Calculated properties

| compound | space group | theory | mean Bader atomic volume of lithium [Å^3] | mean Bader atomic volume of copper [Å^3] | mean Bader atomic volume of magnesium [Å^3] | mean Bader atomic volume of fluorine [Å^3] |
|---|---|---|---|---|---|---|
| MgCuLiF₆ | P4₂nm | r2SCAN meta-GGA | 2.9 | 7.0 | 4.5 | 13.2 |